Calculated properties

* amorphous In-Zn oxide (In:Zn = 2:1), In atom (neighbours O at 2.07, 2.10, 2.11 and 2.33 Å; nearest metal In at 3.09 Å; 2.16 Å from the defect) at an O vacancy holding one H (charge 0; as H on metal; the missing O was bonded to 4 In; nearest metals In at 2.0 Å, In at 2.2 Å, In at 2.2 Å, In at 2.7 Å and Zn at 3.6 Å): HSE06 on r2SCAN geometries (remark: not checked against measurements; a learned potential made the glass; it may ionize in a larger cell; this method's Ga and In couplings were 30 to 70% too small in two measured radicals; the isotropic part lacks core polarization; this form is never the stable one in HSE06) isotropic ¹¹⁵In hyperfine coupling 1278 MHz, principal ¹¹⁵In hyperfine value (smallest in size) 1234 MHz, principal ¹¹⁵In hyperfine value (middle in size) 1235 MHz, principal ¹¹⁵In hyperfine value (largest in size) 1364 MHz
* adsorbed CHF3 on amorphous Al2O3 at an OH coverage of 7.2 groups per nm², molecular adsorbate, areal density 0.90 nm⁻²: HSE06-D3//r2SCAN+rVV10 (remark: not checked against measurements; one small patch, and a learned potential made the glass; the surface is metastable, as it has a lower form) adsorption energy (negative if bound) -0.40 eV
* reaction Mo(CO)* → Mo* + CO* on Mo/N-terminated β-Mo2N(001): rev-vdW-DF2 (remark: this method puts whole depositions too far uphill) reaction energy (each species adsorbed separately) 0.06 eV
* monoclinic HfO2 (P21/c), Na on Hf's site, net spin 0 μB at charge -1 and 1 μB at charge -2: r2SCAN meta-GGA (remark: one charge is never the lowest (negative U); one vibration describes it poorly; the host also self-traps holes; from an extrapolated curve; such barriers missed their lab check, and real ones can be far lower) classical capture barrier from the configuration-coordinate curves (hole capture at charge -2) 0.95 eV
* F-covered α-cristobalite SiO2(101), 4.9 F per nm², ligand transfer F* + HCl → Cl* + HF, which hands Cl to a top Si atom (originally bonded to 3 O and 1 F), surface unit cell of 1.63 nm²: HSE06-D3(BJ)//r2SCAN+rVV10 (remark: not checked against measurements) adsorption energy before reaction (negative if bound) -0.21 eV, reaction energy (from the separated reactants to the separated products) 0.42 eV, reaction energy (from the separated reactants to the adsorbed products, before desorption) 0.24 eV, desorption energy of the gaseous product 0.17 eV
* magnesium and tantalum co-doped HfO2, monoclinic P21/c polymorph, 6.25% and 12.5% of cation sites respectively, 0 GPa, Hf26Ta4Mg2O64 quasirandom supercell, single configuration: DFT-LDA mean static permittivity (at fixed strain) 18.2, lowest principal static permittivity (at fixed strain) 14.9, middle principal static permittivity (at fixed strain) 18.8, highest principal static permittivity (at fixed strain) 20.8
* hexagonal TaN (tantalum nitride) (P-62m), bound F–vacancy pair, with the vacancy on the N site,, nearest neighbors of F: 5 Ta: r2SCAN meta-GGA Bader charge of F -0.87 e, Bader volume of F 8.6 Å³
* C40 TaSi2(0001) / 7 atomic planes of Ta-terminated rock-salt TaN(111) / C40 TaSi2(0001) junction, lowest layer named first, shared in-plane supercell holding 3:7:3 surface cells, peak strain 0.4%, angle between close-packed rows across the lower interface 17°, across the upper 17°: LAK + Landauer transport (remark: the same calculation in r2SCAN missed its lab check on sharp joins of pure metals; an idealized interface) specific resistance 4.77 fΩ m², mean electron reflection probability 61.8 %, Landauer conductance per area 0.1294 ×10¹⁵ S/m²
* amorphous indium gallium zinc oxide (In:Ga:Zn = 5:1:6 in atomic ratio) with interstitial fluorine, site where it relaxes to a fluoride ion in the -1 charge state, d(F–Zn) = 1.95, 2.05, 2.12 Å, EF = EC, μ_F = ½E(F2): HISS (remark: a learned potential made the glass; not checked against measurements; one site in one model) formation energy (charge -1) -3.68 eV
* amorphous indium gallium zinc oxide with an atomic ratio of In:Ga:Zn = 1:3:6, O atom (bonded to 2 Ga and 2 Zn; 2.69 Å from the defect) at interstitial H (charge +1; as a hydroxyl; nearest metals Zn at 2.2 Å, Zn at 2.4 Å, Zn at 2.4 Å, Ga at 2.6 Å and Zn at 2.8 Å): r2SCAN meta-GGA (remark: such values missed their lab check; a learned potential made the glass; includes a lasting rearrangement of the glass) quadrupole coupling C_Q of ¹⁷O -2.79 MHz, field-gradient asymmetry η 0.33
* gaseous BeH2, name: beryllium dihydride: binary-encounter-Bethe (BEB) theory on Hartree-Fock orbitals with an ωB97M-V threshold (remark: not checked against measurements) electron-impact ionization rate coefficient (Maxwellian electrons, kT = 2 eV) 6.5e-17 m³/s, electron-impact ionization rate coefficient (Maxwellian electrons, kT = 3 eV) 6.6e-16 m³/s, electron-impact ionization rate coefficient (Maxwellian electrons, kT = 5 eV) 4.8e-15 m³/s, electron-impact ionization rate coefficient (Maxwellian electrons, kT = 10 eV) 2.4e-14 m³/s
* gas-phase reaction SiH3I → SiH2 + HI: rev-vdW-DF2//PBE0-D3(BJ) (remark: the same calculation in ωB97M-V missed its lab check on main-group barriers; the saddle lies below the separated products) activation enthalpy at 298 K (one step) 261.7 kJ/mol
* gas-phase reaction SiF3(NEt2) → SiF2(NEt2) + F: PBE0-D3(BJ) bond dissociation enthalpy at 298 K 651.2 kJ/mol, reaction entropy at 298 K and 1 bar 145 J/(mol K)
* amorphous indium gallium zinc oxide with an atomic ratio of In:Ga:Zn = 2:1:2, In atom (bonded to 5 O at 2.10 to 2.15 Å), sample 3, generated by quenching, no defect introduced: r2SCAN with semicore states (remark: such values missed their lab check, which had only other elements; a learned potential made the glass) quadrupole coupling C_Q of ¹¹⁵In 230 MHz
* clean CoSi2(111) with the surface stacking sequence Si/Co/Si, C atom (bonded to 3 H and N; one of 6 alike) of intact adsorbed ZrCp(NMe2)3, areal coverage of 0.91 per square nanometer: RPBE ΔSCF on r2SCAN+rVV10 geometries (remark: its lab check passed, but had no case like this) core-level C 1s binding energy (from the Fermi level, calibrated to one measured line) 285.38 eV
* wurtzite AlN with Ca on 8.33% of the cation sites and Ti on 8.33% of the cation sites, (0001) film at +2% biaxial strain, one quasi-random Al40Ca4Ti4N48 cell: DFT-LDA (remark: not checked against measurements) static permittivity perpendicular to c (at fixed strain) 9.76, static permittivity along c (at fixed strain) 12.61
* Si-site Cl at the (131) twin boundary in the C54 phase of TiSi2, areal solute density 1/0.73 nm⁻², indices referred to a cell with a < b < c: RPBE (remark: not checked against measurements) Rice-Wang change in the work of separation per solute atom (negative if embrittling) (solute at its most stable site on either fracture surface) -3.29 eV
* β-gallium(III) oxide, Cr substituting for Ga, charge +2, spin 1/2, on the Ga site with 4 O at a mean 1.84 Å, about Cs symmetry, nucleus: Cr with 4 O at 1.67 to 1.71 Å, part of the defect and with the most spin: PBEsol on HSE06 geometries (remark: transition-metal guests' couplings missed their lab check; the orbital term is left out, and may be large) isotropic ⁵³Cr hyperfine coupling a 15.6 MHz, axial ⁵³Cr hyperfine coupling b (A∥ = a + 2b) -21.6 MHz
* H-terminated Si(110), reaction GeH3(g) + H* → GeH4(g) (abstraction by a radical) at a surface Si atom, surface cell area 1.25 nm²: rev-vdW-DF2//r2SCAN+rVV10 (remark: not checked against measurements) adsorption energy before reaction (negative if bound) -0.21 eV, reaction energy (from the separated reactants to the separated products) -0.26 eV, reaction energy (from the separated reactants to the adsorbed products, before desorption) -0.43 eV, desorption energy of the gaseous product 0.16 eV
* the aqueous oxidation of the Si-H bond of Si(SiH3)(SnH3)(OH)-H (a cluster model of SiGeSn) by H2O2, 3 further explicit waters, etchant at 1 mol/L, one-step oxidation: ωB97M-V/SMD//B3LYP-D4 (remark: this method missed its lab check; the change with temperature is unreliable; B3LYP-D4 and ωB97M-V disagree, so the saddle may be misplaced; a lower path may exist; probably too high, as this functional overestimates saddles with a long O-O bond) Gibbs energy barrier at 80 °C (largest rise from the reactants or any minimum reached first) 172.4 kJ/mol, log10 of the Eyring rate per bond in s⁻¹ (80 °C, 1 mol/L of etchant) -12.6
* first transition state in the aqueous oxidation of the Si-Ge bond of SiHF2-GeH3 (a cluster model of SiGe) by H2O2, 3 further explicit waters, etchant at 1 mol/L, multistep oxidation; at this point: Si-O forms and H transfer: B3LYP-D4/C-PCM Si-Ge distance (bond to the leaving group) 2.400 Å, magnitude of the imaginary frequency 448 cm-1, Si-O distance (forming bond) 1.977 Å, angle between the forming bond and the bond to the leaving group 86 degrees
* clean Si(001)-(2×1) surface with a nearby Ge atom in the nearest equivalent top site without a bond to the reaction site, reaction BH3(g) → BH2* + H* (dissociative adsorption) at the two atoms of one dimer (bare Si and bare Si), surface cell area 2.36 nm²: rev-vdW-DF2//r2SCAN+rVV10 (remark: not checked against measurements) adsorption energy before reaction (negative if bound) -1.95 eV, reaction energy (from the separated reactants to the product) -1.90 eV
* tetragonal (P42/nmc) Hf0.5Zr0.5O2 co-doped with La on 6.25% and Ce on 3.12% of the cation sites, with compensating vacancies on 1.56% of the O sites, 0 GPa, Zr15Hf14La2CeO63 quasirandom supercell, single configuration: HSE06 hybrid DFT (remark: not checked against measurements) mean optical permittivity 4.60
* clean Si(001)-(2×1) capped with a single atomic layer of P, neutral Ge atom on Si's site, surface cell area 2.36 nm²: HSE06-D3(BJ)//r2SCAN+rVV10 (remark: r2SCAN+rVV10 missed its lab check) segregation energy from the ninth atomic layer to the second atomic layer (negative if favourable) 0.02 eV, segregation energy from the ninth atomic layer to the third atomic layer (between the dimer rows) (negative if favourable) -0.08 eV, segregation energy from the ninth atomic layer to the third atomic layer (under a dimer row) (negative if favourable) 0.09 eV, segregation energy from the ninth atomic layer to the fourth atomic layer (between the dimer rows) (negative if favourable) -0.06 eV, segregation energy from the ninth atomic layer to the fourth atomic layer (under a dimer row) (negative if favourable) 0.06 eV, segregation energy from the ninth atomic layer to the sixth atomic layer (negative if favourable) 0.00 eV
* amorphous SiOₓ with x = 1.75 (modelled as Si40O70), one Ar atom, at one cell's lowest site, centred 3.17 Å from the nearest atom of the undisturbed glass, closest contact Ar to O 3.24 Å, at rest: r2SCAN+rVV10 (remark: the glass is a bond-switching model) Bader charge of Ar 0.00 e, largest displacement of an atom of the glass 0.08 Å, strain energy of the glass 0.00 eV
* CO adsorbed on the clean La2O3(0001) surface of the hexagonal phase, molecular adsorbate, areal density 0.83 nm⁻²: RPBE-D3//r2SCAN+rVV10 adsorption energy (negative if bound) -0.20 eV
* gas-phase reaction Ti(OMe)4(SMe2) → Ti(OMe)4 + Me2S: PBE0-D3(BJ) Ti-S distance to the leaving ligand in the reactant 2.823 Å, total Wiberg-Mayer bond order to the leaving ligand 0.21, relaxed force constant of the bond that breaks 23 N/m, Bader charge on the leaving ligand in the reactant 0.07 e, electronic dissociation energy to unrelaxed fragments 62 kJ/mol
* rhombohedral CaSi2 (calcium disilicide) (R-3m), native Ca interstitial: r2SCAN + defect scattering theory (remark: not checked against measurements) residual resistivity in the dilute limit (averaged over directions) 29.0 μΩ cm per at.%, residual resistivity in the dilute limit (along a) 24.0 μΩ cm per at.%, residual resistivity in the dilute limit (along c) 38.8 μΩ cm per at.%
* amorphous Si3N4 slab bearing 4.3 NH2 and 4.3 NH per square nanometer of surface, etch step (*N)2(*NH)SiF + H2O(g) → (*N)(*NH)SiF(OH) + *NH (H2O breaking the Si-N back bond (to *N)), reacting Si: initial d(Si-F) = 1.61 Å, d(Si-N) = 1.70, 1.78, 1.82 Å, 1.82 Å bond broken, 1.16 nm² supercell: r2SCAN+rVV10 (remark: one patch of a glass that a learned potential made; one site of one small amorphous model; the surface is metastable, as it has a lower form) Si-O distance at the transition state (a bond that the reaction forms) 2.21 Å, N-H distance at the transition state (a bond that the reaction forms) 2.41 Å, O-H distance at the transition state (a bond that the reaction breaks) 0.97 Å, Si-N distance at the transition state (a bond that the reaction breaks) 1.98 Å
* the reaction cyclo[C(CH2CH3)CH(O)CHCHCHCH]* + O* → cyclo[C(CH2CH2)CH(O)CHCHCHCH]* + OH* on Ru(10-15): harmonic transition-state theory on RPBE//rev-vdW-DF2 log10 of the forward rate constant in s⁻¹ (200 °C, per site at unit coverages) -5.7, log10 of the forward rate constant in s⁻¹ (300 °C, per site at unit coverages) -2.6, log10 of the forward rate constant in s⁻¹ (400 °C, per site at unit coverages) -0.3, log10 of the backward rate constant in s⁻¹ (300 °C, per site at unit coverages) -1.9
* fluorinated monoclinic ZrO2(-111), with 18.0 F per nm², etch step *ZrF5 + *O + HF(g) + HF(g) → *ZrF5-F + *O-H + HF(g) (HF splitting its H-F bond over ZrF5 and O, with a second HF as the proton's relay), 1.33 nm² supercell: RPBE//r2SCAN+rVV10 (remark: not checked against measurements; a higher saddle may lie on the way; other bonds change too; the barrier may be largely the molecule's release from another site; the product isn't quite the equation's; the saddle covers only a later part of the step; the saddle covers only part of the step; the surface is metastable, as it has a lower form) reverse barrier (from the adsorbed products) 0.41 eV
* gas-phase reaction CH3C(O)OH + cyclo[OSiH2OSiH2OSiH2OSiH2] → CH3C(O)OSiH2OSiH2OSiH2OSiH2OH, second reactant: a molecular model of a siloxane ring of four Si; surface modeled: silica: PBE0-D3(BJ)//ωB97X-D3(BJ) (remark: not checked against measurements) reaction enthalpy at 298 K -7.6 kJ/mol